Computed values

Calculations on layered hexagonal (held flat) GaN with Zn on 16.7% of the cation sites and Hf on 16.7% of the cation sites (clamped to the wurtzite phase's (0001) plane at +2% biaxial strain, one quasi-random Ga32Zn8Hf8N48 cell) with r2SCAN+rVV10 yield an effective coordination of N atoms of 3.4 and a d$_{mean}$(N), bond length of 1.943 Å.